DFT results

Within PET-OMAD-S (machine-learned potential), In3Al2NP4 [R3m] is found to have a formation energy of -0.29 eV per atom.
Within SevenNet-0 (machine-learned potential), Mo2 N4 Ta1 W1 [P-3m1] is found to have a formation energy of -0.51 eV per atom.
Cu1 Hf3 Ru2 [P4/mmm] was studied in DFT (LDA) (remark: doubtful: it includes the strain energy of another functional's geometry), where its formation energy equals -0.54 eV per atom.
Rh1 W1 [Pmma] was studied in DFT (PBEsol), where its formation energy equals -0.18 eV per atom.